1. intermetallic TaMoNiAl (#216): PBEsol elastic constant C44 74.59 GPa, Poisson's ratio (Hill average) 0.339, longitudinal speed of sound in a polycrystal 5.323 km/s, transverse speed of sound in a polycrystal 2.627 km/s, elastic Debye temperature 360.4 K
2. intermetallic Nb5Mn4Cu (#123): MACE-MPA-0 (machine-learned potential) elastic constant C44 56.28 GPa, Poisson's ratio (Hill average) 0.363, longitudinal speed of sound in a polycrystal 5.587 km/s, transverse speed of sound in a polycrystal 2.589 km/s, elastic Debye temperature 354.6 K
3. intermetallic Pt12CuNi2 (#87): EAM (force field) elastic constant C44 96.35 GPa, Poisson's ratio (Hill average) 0.378, longitudinal speed of sound in a polycrystal 4.335 km/s, transverse speed of sound in a polycrystal 1.922 km/s, elastic Debye temperature 267.1 K
4. AgCuAlInSe4 (#82): MACE-MPA-0 (machine-learned potential) elastic constant C44 22.49 GPa, Poisson's ratio (Hill average) 0.358, longitudinal speed of sound in a polycrystal 3.737 km/s, transverse speed of sound in a polycrystal 1.758 km/s, elastic Debye temperature 200.4 K
5. zirconium iridium rhodium arsenide Zr4IrRh3As4 (#215): r2SCAN elastic constant C44 75.23 GPa, Poisson's ratio (Hill average) 0.325, longitudinal speed of sound in a polycrystal 5.389 km/s, transverse speed of sound in a polycrystal 2.747 km/s, elastic Debye temperature 344.6 K
6. chalcopyrite CdSnAs2: r2SCAN elastic constant C44 34.91 GPa, Poisson's ratio (Hill average) 0.299, longitudinal speed of sound in a polycrystal 4.001 km/s, transverse speed of sound in a polycrystal 2.142 km/s, elastic Debye temperature 233.5 K [observed: transverse speed of sound = 2.06 km/s, Debye temperature = 234 K (from data near 4 K, thermal conductivity)]
7. Ti2RuNiBi2 (I-42d): MACE-MPA-0 (machine-learned potential) elastic constant C44 24.94 GPa, Poisson's ratio (Hill average) 0.375, longitudinal speed of sound in a polycrystal 4.155 km/s, transverse speed of sound in a polycrystal 1.857 km/s, elastic Debye temperature 231.0 K
8. CsGeSbI6 (P312): MACE-MPA-0 (machine-learned potential) elastic constant C44 2.99 GPa, Poisson's ratio (Hill average) 0.342, longitudinal speed of sound in a polycrystal 1.802 km/s, transverse speed of sound in a polycrystal 0.884 km/s, elastic Debye temperature 78.88 K
9. lanthanum zirconium phosphide LaZrP2 (#166): PET-OMat-S (machine-learned potential) elastic constant C44 82.48 GPa, Poisson's ratio (Hill average) 0.257, longitudinal speed of sound in a polycrystal 5.628 km/s, transverse speed of sound in a polycrystal 3.220 km/s, elastic Debye temperature 378.2 K
10. In7PAs4Sb2 (#160): BEEF-vdW elastic constant C44 19.61 GPa, Poisson's ratio (Hill average) 0.280, Vickers hardness (empirical estimate) 3.285 GPa, longitudinal speed of sound in a polycrystal 3.717 km/s, transverse speed of sound in a polycrystal 2.054 km/s, elastic Debye temperature 215.3 K
11. Ga7P6Sb (#160): PET-OMat-S (machine-learned potential) elastic constant C44 36.07 GPa, Poisson's ratio (Hill average) 0.250, Vickers hardness (empirical estimate) 6.151 GPa, longitudinal speed of sound in a polycrystal 5.339 km/s, transverse speed of sound in a polycrystal 3.083 km/s, elastic Debye temperature 363.6 K
12. chromium tin carbide Cr2SnC (#160): MACE-MPA-0 (machine-learned potential) elastic constant C44 11.42 GPa, Poisson's ratio (Hill average) 0.402, longitudinal speed of sound in a polycrystal 4.270 km/s, transverse speed of sound in a polycrystal 1.730 km/s, elastic Debye temperature 248.1 K
13. intermetallic Ta5Cr4Co (#123): PET-OMat-S (machine-learned potential) elastic constant C44 52.49 GPa, Poisson's ratio (Hill average) 0.354, longitudinal speed of sound in a polycrystal 4.793 km/s, transverse speed of sound in a polycrystal 2.281 km/s, elastic Debye temperature 311.5 K
14. magnesium mercury sulfide Mg3Hg2S5 (#119), in the unit cell of Mg3Hg2Se5: PET-MAD-S 1.6 (machine-learned potential) elastic constant C44 26.83 GPa, Poisson's ratio (Hill average) 0.230, longitudinal speed of sound in a polycrystal 3.854 km/s, transverse speed of sound in a polycrystal 2.282 km/s, elastic Debye temperature 248.7 K
15. strontium yttrium sulfide SrY2S3 (#164), P3m1 ordering, 33% unlike pairs: MACE-MPA-0 (machine-learned potential) elastic constant C44 61.24 GPa, highest zone-centre vibration of the computed cell 268.8 cm⁻¹, Poisson's ratio (Hill average) 0.252, longitudinal speed of sound in a polycrystal 5.512 km/s, transverse speed of sound in a polycrystal 3.175 km/s, elastic Debye temperature 368.5 K
16. In5Ga3Se7S (#156): PET-MAD-S 1.6+D3(BJ) (machine-learned potential) elastic constant C44 9.20 GPa, Poisson's ratio (Hill average) 0.269
17. titanium carbide Ti5C4 (#87): GFN1-xTB (tight binding) elastic constant C44 100.3 GPa, Poisson's ratio (Hill average) 0.308, longitudinal speed of sound in a polycrystal 8.827 km/s, transverse speed of sound in a polycrystal 4.649 km/s, elastic Debye temperature 699.3 K
18. intermetallic Sc4RuPd2Zn (#166): PET-OMat-S (machine-learned potential) elastic constant C44 44.13 GPa, Poisson's ratio (Hill average) 0.313, longitudinal speed of sound in a polycrystal 5.003 km/s, transverse speed of sound in a polycrystal 2.609 km/s, elastic Debye temperature 332.1 K
19. silver indium aluminum selenide Ag3InAl2Se6 (#82): PET-MAD-S 1.6 (machine-learned potential) elastic constant C44 21.54 GPa, Poisson's ratio (Hill average) 0.360, longitudinal speed of sound in a polycrystal 3.768 km/s, transverse speed of sound in a polycrystal 1.763 km/s, elastic Debye temperature 200.2 K
20. Hg2SSe (I41/amd): MACE-MPA-0 (machine-learned potential) elastic constant C44 20.24 GPa, Poisson's ratio (Hill average) 0.356, longitudinal speed of sound in a polycrystal 3.065 km/s, transverse speed of sound in a polycrystal 1.448 km/s, elastic Debye temperature 169.9 K
21. Cs2InH4F (#123): SevenNet-0 (machine-learned potential) elastic constant C44 8.64 GPa, Poisson's ratio (Hill average) 0.239, longitudinal speed of sound in a polycrystal 2.892 km/s, transverse speed of sound in a polycrystal 1.693 km/s, elastic Debye temperature 194.5 K
22. InGaPSb (P-4m2): PET-MAD-S 1.6 (machine-learned potential) elastic constant C44 37.86 GPa, Poisson's ratio (Hill average) 0.276, Vickers hardness (empirical estimate) 4.436 GPa, longitudinal speed of sound in a polycrystal 4.289 km/s, transverse speed of sound in a polycrystal 2.386 km/s, elastic Debye temperature 263.3 K
23. gallium aluminum antimonide GaAl2Sb3 (#156): PET-OMat-S (machine-learned potential) elastic constant C44 24.04 GPa, Poisson's ratio (Hill average) 0.247, Vickers hardness (empirical estimate) 4.211 GPa, longitudinal speed of sound in a polycrystal 4.303 km/s, transverse speed of sound in a polycrystal 2.494 km/s, elastic Debye temperature 264.7 K
24. copper indium bismuth selenide CuIn2BiSe2 (#119): LDA elastic constant C44 21.56 GPa, Poisson's ratio (Hill average) 0.357, longitudinal speed of sound in a polycrystal 3.432 km/s, transverse speed of sound in a polycrystal 1.619 km/s, elastic Debye temperature 179.6 K
25. intermetallic Zr3Ru2Pt (#123): MACE-MPA-0 (machine-learned potential) elastic constant C44 40.99 GPa, Poisson's ratio (Hill average) 0.398, longitudinal speed of sound in a polycrystal 4.709 km/s, transverse speed of sound in a polycrystal 1.936 km/s, elastic Debye temperature 248.2 K
26. LiCdBN2 (#119), in the unit cell of LiMgBN2: AM05+U elastic constant C44 -18.69 GPa
27. intermetallic Ta3Ti3In2 (#107): MACE-MPA-0 (machine-learned potential) elastic constant C44 83.66 GPa, Poisson's ratio (Hill average) 0.348, longitudinal speed of sound in a polycrystal 4.323 km/s, transverse speed of sound in a polycrystal 2.089 km/s, elastic Debye temperature 264.5 K
28. titanium indium nitride Ti2InN (#166): MACE-MPA-0 (machine-learned potential) elastic constant C44 55.02 GPa, Poisson's ratio (Hill average) 0.274, longitudinal speed of sound in a polycrystal 6.088 km/s, transverse speed of sound in a polycrystal 3.396 km/s, elastic Debye temperature 460.2 K
29. rock-salt NbC (Fm-3m): HISS elastic constant C44 215.1 GPa, Poisson's ratio (Hill average) 0.212, longitudinal speed of sound in a polycrystal 9.244 km/s, transverse speed of sound in a polycrystal 5.587 km/s, elastic Debye temperature 828.2 K [observed: C44 = 150 GPa (rock salt, single crystal), Poisson's ratio = 0.227, Debye temperature = 742 K (from elastic constants, per gram-atom basis, average or preferred value)]
30. Al4NPAs2 (#156): PET-OMAD-S (machine-learned potential) elastic constant C44 34.42 GPa, Poisson's ratio (Hill average) 0.352, Vickers hardness (empirical estimate) 4.297 GPa, longitudinal speed of sound in a polycrystal 6.126 km/s, transverse speed of sound in a polycrystal 2.927 km/s, elastic Debye temperature 367.8 K
31. NbCu8 (I4/mmm): PET-OMat-S (machine-learned potential) elastic constant C44 74.32 GPa, Poisson's ratio (Hill average) 0.389, longitudinal speed of sound in a polycrystal 4.624 km/s, transverse speed of sound in a polycrystal 1.968 km/s, elastic Debye temperature 283.6 K
32. manganese cobalt niobium silicide MnCoNbSi2 (#119): MACE-MPA-0 (machine-learned potential) (remark: not the ground state) elastic constant C44 95.11 GPa, Poisson's ratio (Hill average) 0.300, longitudinal speed of sound in a polycrystal 6.715 km/s, transverse speed of sound in a polycrystal 3.590 km/s, elastic Debye temperature 508.0 K